Q: What does r²SCAN give for YNi4P2 in P4_2/mnm?
A: The crystallographic density Dx is 7.19 g/cm3, the formation energy ΔEcp relative to the most competing phases is 9 meV atom⁻¹, the cohesion energy is 5.07 eV atom⁻¹ and the DOS at EF is 0.72 per eV per atom.

Task: estimate the r²SCAN result for Y4C2Cl5 in C2/m (spin-paired calculation).
Answer: crystallographic density Dx 3.77 g/cm3, cohesion energy 5.34 eV atom⁻¹ and DOS at EF 0.157 per eV per atom

Q: What does r²SCAN give for Pt2Se3 in C2/m?
A: The crystallographic density Dx is 9.69 g/cm3, the formation energy ΔEcp relative to the most competing phases is 144 meV atom⁻¹, the cohesion energy is 4.08 eV atom⁻¹ and the DOS at EF is 0.25 per eV per atom.

Q: What does r²SCAN give for V3Cr2B6 in Cmmm?
A: The crystallographic density Dx is 5.81 g/cm3, the formation energy ΔEcp relative to the most competing phases is 12 meV atom⁻¹, the cohesion energy is 5.96 eV atom⁻¹ and the DOS at EF is 0.50 per eV per atom.

Task: estimate the r2SCAN+rVV10 result for Mo9NiSi6 in I-42m.
Answer: crystallographic density Dx 8.17 g/cm3, formation energy ΔEcp relative to the most competing phases 43 meV atom⁻¹, cohesion energy 5.88 eV atom⁻¹ and DOS at EF 0.52 per eV per atom

Task: estimate the GGA-PBEsol result for Ca3Ni2Sn7 in Cmmm.
Answer: crystallographic density Dx 6.28 g/cm3 and DOS at EF 0.51 per eV per atom

Task: estimate the r²SCAN result for Th5Ge4Se in Immm.
Answer: crystallographic density Dx 9.06 g/cm3, formation energy ΔEcp relative to the most competing phases 10 meV atom⁻¹, cohesion energy 5.90 eV atom⁻¹ and DOS at EF 0.42 per eV per atom

Q: What does r2SCAN+rVV10 give for Ba3Al2Ge3 in Cmcm?
A: The crystallographic density Dx is 5.00 g/cm3, the formation energy ΔEcp relative to the most competing phases is 19 meV atom⁻¹, the cohesion energy is 3.90 eV atom⁻¹ and the DOS at EF is 0.21 per eV per atom.

Task: estimate the r²SCAN result for Ti4Ge3Si in P2_1/m.
Answer: crystallographic density Dx 5.81 g/cm3, formation energy ΔEcp relative to the most competing phases 32 meV atom⁻¹, cohesion energy 5.04 eV atom⁻¹ and DOS at EF 0.22 per eV per atom

Q: What does r²SCAN give for TiSnO4 in Cmmm (spin-paired calculation)?
A: The crystallographic density Dx is 5.67 g/cm3 and the cohesion energy is 5.79 eV atom⁻¹.

Q: What does r²SCAN give for BaGaAlO4 in C2?
A: The crystallographic density Dx is 4.60 g/cm3, the formation energy ΔEcp relative to the most competing phases is 14 meV atom⁻¹ and the cohesion energy is 5.71 eV atom⁻¹.

Q: What does r²SCAN give for ZrWO4 in P2/c?
A: The crystallographic density Dx is 7.80 g/cm3, the formation energy ΔEcp relative to the most competing phases is 213 meV atom⁻¹ and the cohesion energy is 6.88 eV atom⁻¹.